{"formula": "K3Mn2SnCl9", "sg": "P-3m1, #164", "xc": "r²SCAN+U+rVV10", "Mn-site V_zz [×10²¹ V/m²]": 0.193, "EFG asymmetry parameter η at the Mn site": 0.00, "absolute value of the nuclear quadrupole coupling constant of manganese [MHz]": 1.54, "highest ν_NQR(Mn) [MHz]": 0.462, "Sn-site V_zz [×10²¹ V/m²]": -2.27, "EFG asymmetry parameter η at the Sn site": 0.00}
{"formula": "Ba2MgZrSe5", "sg": "Cmc2_1, #36", "xc": "r²SCAN+rVV10", "Mg-site V_zz [×10²¹ V/m²]": 2.11, "EFG asymmetry parameter η at the Mg site": 0.47, "absolute value of the nuclear quadrupole coupling constant of magnesium [MHz]": 10.2, "highest ν_NQR(Mg) [MHz]": 2.93, "Zr-site V_zz [×10²¹ V/m²]": -7.39, "EFG asymmetry parameter η at the Zr site": 0.40}
{"formula": "Fr2Hf(BO3)2", "sg": "R-3m", "xc": "r²SCAN", "Fr-site V_zz [×10²¹ V/m²]": 19.0, "EFG asymmetry parameter η at the Fr site": 0.00, "Hf-site V_zz [×10²¹ V/m²]": 9.24, "EFG asymmetry parameter η at the Hf site": 0.00, "absolute value of the nuclear quadrupole coupling constant of hafnium [MHz]": 753, "highest ν_NQR(Hf) [MHz]": 161}
{"formula": "FeCo2CuN", "sg": "P4/mmm, #123", "xc": "r²SCAN", "Cu-site V_zz [×10²¹ V/m²]": -0.17, "EFG asymmetry parameter η at the Cu site": 0.00, "absolute value of the nuclear quadrupole coupling constant of copper [MHz]": 0.889, "highest ν_NQR(Cu) [MHz]": 0.445, "N-site V_zz [×10²¹ V/m²]": -0.03}
{"formula": "Nb3WRe", "sg": "Cmcm, #63", "xc": "r²SCAN", "W-site V_zz [×10²¹ V/m²]": -2.24, "EFG asymmetry parameter η at the W site": 0.04, "Re-site V_zz [×10²¹ V/m²]": 0.20, "EFG asymmetry parameter η at the Re site": 0.21, "absolute value of the nuclear quadrupole coupling constant of rhenium [MHz]": 9.16, "highest ν_NQR(Re) [MHz]": 2.73}
{"formula": "PbIr2O6", "sg": "P-31m", "xc": "r²SCAN", "Pb-site V_zz [×10²¹ V/m²]": -3.84, "EFG asymmetry parameter η at the Pb site": 0.00, "O-site V_zz [×10²¹ V/m²]": -7.10, "EFG asymmetry parameter η at the O site": 0.39, "absolute value of the nuclear quadrupole coupling constant of oxygen [MHz]": 4.40, "highest ν_NQR(O) [MHz]": 1.28}
{"formula": "alpha-BeCl2", "sg": "Ibam, #72", "xc": "r²SCAN+rVV10", "Be-site V_zz [×10²¹ V/m²]": -0.026, "EFG asymmetry parameter η at the Be site": 0.13, "absolute value of the nuclear quadrupole coupling constant of beryllium [MHz]": 0.033, "highest ν_NQR(Be) [MHz]": 0.016, "Cl-site V_zz [×10²¹ V/m²]": -10.1, "EFG asymmetry parameter η at the Cl site": 0.01}
{"formula": "Na2AgAs", "sg": "Cmcm, #63", "xc": "r²SCAN", "As-site V_zz [×10²¹ V/m²]": -5.77, "EFG asymmetry parameter η at the As site": 0.52, "absolute value of the nuclear quadrupole coupling constant of arsenic [MHz]": 43.4, "highest ν_NQR(As) [MHz]": 22.6}
{"formula": "RbAgCeCl6", "sg": "P-31c, #163", "xc": "r²SCAN+rVV10", "Rb-site V_zz [×10²¹ V/m²]": -2.27, "EFG asymmetry parameter η at the Rb site": 0.00, "absolute value of the nuclear quadrupole coupling constant of rubidium [MHz]": 7.33, "highest ν_NQR(Rb) [MHz]": 3.66, "Ag-site V_zz [×10²¹ V/m²]": 0.84, "EFG asymmetry parameter η at the Ag site": 0.00}
{"formula": "Ba3MgIn3", "sg": "C2/m, #12", "xc": "r²SCAN", "Mg-site V_zz [×10²¹ V/m²]": 0.54, "EFG asymmetry parameter η at the Mg site": 0.24, "absolute value of the nuclear quadrupole coupling constant of magnesium [MHz]": 2.59, "highest ν_NQR(Mg) [MHz]": 0.769}
{"formula": "Ta3MoFe2", "sg": "P4/mmm", "xc": "r²SCAN", "Mo-site V_zz [×10²¹ V/m²]": 4.84, "EFG asymmetry parameter η at the Mo site": 0.00, "absolute value of the nuclear quadrupole coupling constant of molybdenum [MHz]": 2.58, "highest ν_NQR(Mo) [MHz]": 0.773, "Fe-site V_zz [×10²¹ V/m²]": -1.98, "EFG asymmetry parameter η at the Fe site": 0.00}
{"formula": "BaZnInSn2", "sg": "I-4m2, #119", "xc": "r²SCAN", "Ba-site V_zz [×10²¹ V/m²]": 1.49, "EFG asymmetry parameter η at the Ba site": 0.00, "absolute value of the nuclear quadrupole coupling constant of barium [MHz]": 8.48, "highest ν_NQR(Ba) [MHz]": 4.24, "Zn-site V_zz [×10²¹ V/m²]": -0.91, "EFG asymmetry parameter η at the Zn site": 0.00}
{"formula": "Ba3NiRuSbO9", "sg": "P-3m1, #164", "xc": "r²SCAN+U", "Ru-site V_zz [×10²¹ V/m²]": -0.84, "EFG asymmetry parameter η at the Ru site": 0.35, "absolute value of the nuclear quadrupole coupling constant of ruthenium [MHz]": 9.29, "highest ν_NQR(Ru) [MHz]": 2.72, "Sb-site V_zz [×10²¹ V/m²]": 0.97, "EFG asymmetry parameter η at the Sb site": 0.61}
{"formula": "CeMgTl", "sg": "P-62m, #189", "xc": "r²SCAN", "Mg-site V_zz [×10²¹ V/m²]": -0.38, "EFG asymmetry parameter η at the Mg site": 0.19, "absolute value of the nuclear quadrupole coupling constant of magnesium [MHz]": 1.84, "highest ν_NQR(Mg) [MHz]": 0.549}
{"formula": "CaZr2Pd3", "sg": "P4/mmm, #123", "xc": "r²SCAN", "Ca-site V_zz [×10²¹ V/m²]": -2.97, "EFG asymmetry parameter η at the Ca site": 0.00, "absolute value of the nuclear quadrupole coupling constant of calcium [MHz]": 2.93, "highest ν_NQR(Ca) [MHz]": 0.628, "Zr-site V_zz [×10²¹ V/m²]": 2.46, "EFG asymmetry parameter η at the Zr site": 0.00}
{"formula": "CrTi4Te8", "sg": "C2/m, #12", "xc": "r²SCAN+rVV10", "Cr-site V_zz [×10²¹ V/m²]": 0.66, "EFG asymmetry parameter η at the Cr site": 0.14, "absolute value of the nuclear quadrupole coupling constant of chromium [MHz]": 2.40, "highest ν_NQR(Cr) [MHz]": 1.20}
{"formula": "ZrNbC2", "sg": "R-3m, #166", "xc": "r²SCAN", "Zr-site V_zz [×10²¹ V/m²]": 1.14, "EFG asymmetry parameter η at the Zr site": 0.00, "absolute value of the nuclear quadrupole coupling constant of zirconium [MHz]": 4.85, "highest ν_NQR(Zr) [MHz]": 1.45, "Nb-site V_zz [×10²¹ V/m²]": -2.36, "EFG asymmetry parameter η at the Nb site": 0.00}
{"formula": "CrIr5P", "sg": "P4/mmm, #123", "xc": "r²SCAN", "Cr-site V_zz [×10²¹ V/m²]": -1.07, "EFG asymmetry parameter η at the Cr site": 0.00, "absolute value of the nuclear quadrupole coupling constant of chromium [MHz]": 3.87, "highest ν_NQR(Cr) [MHz]": 1.93, "P-site V_zz [×10²¹ V/m²]": 1.51, "EFG asymmetry parameter η at the P site": 0.00}
{"formula": "Ag5Zn", "sg": "P-62m, #189", "xc": "r²SCAN", "Zn-site V_zz [×10²¹ V/m²]": -0.21, "EFG asymmetry parameter η at the Zn site": 0.00, "absolute value of the nuclear quadrupole coupling constant of zinc [MHz]": 0.615, "highest ν_NQR(Zn) [MHz]": 0.184}
{"formula": "Pb(NH3)2F2", "sg": "C2/m", "xc": "r²SCAN+rVV10", "Pb-site V_zz [×10²¹ V/m²]": 15.9, "EFG asymmetry parameter η at the Pb site": 0.98, "N-site V_zz [×10²¹ V/m²]": -6.52, "EFG asymmetry parameter η at the N site": 0.20, "absolute value of the nuclear quadrupole coupling constant of nitrogen [MHz]": 3.22, "highest ν_NQR(N) [MHz]": 2.58}
{"formula": "Cs2Pd3Te4", "sg": "Fmmm, #69", "xc": "r²SCAN+rVV10", "Cs-site V_zz [×10²¹ V/m²]": 6.20, "EFG asymmetry parameter η at the Cs site": 0.67, "absolute value of the nuclear quadrupole coupling constant of cesium [MHz]": 0.514, "highest ν_NQR(Cs) [MHz]": 0.105, "Te-site V_zz [×10²¹ V/m²]": 1.22, "EFG asymmetry parameter η at the Te site": 0.80}
{"formula": "SrTiO3", "sg": "Imma, #74", "xc": "r²SCAN", "Sr-site V_zz [×10²¹ V/m²]": -0.53, "EFG asymmetry parameter η at the Sr site": 0.47, "absolute value of the nuclear quadrupole coupling constant of strontium [MHz]": 3.91, "highest ν_NQR(Sr) [MHz]": 0.640, "Ti-site V_zz [×10²¹ V/m²]": 0.089, "EFG asymmetry parameter η at the Ti site": 0.14}
{"formula": "La2Zn5In", "sg": "Cmcm, #63", "xc": "r²SCAN", "In-site V_zz [×10²¹ V/m²]": 0.84, "EFG asymmetry parameter η at the In site": 0.18, "absolute value of the nuclear quadrupole coupling constant of indium [MHz]": 15.7, "highest ν_NQR(In) [MHz]": 2.61}
{"formula": "Ca2SnAs2", "sg": "P4/mbm", "xc": "r²SCAN+rVV10", "As-site V_zz [×10²¹ V/m²]": 21.9, "EFG asymmetry parameter η at the As site": 0.20, "absolute value of the nuclear quadrupole coupling constant of arsenic [MHz]": 165, "highest ν_NQR(As) [MHz]": 82.9}